Simulation summary

* Ru<sub>2</sub>Se<sub>3</sub>S (R-3): HSE06 theoretical lowest direct bandgap 1.40 eV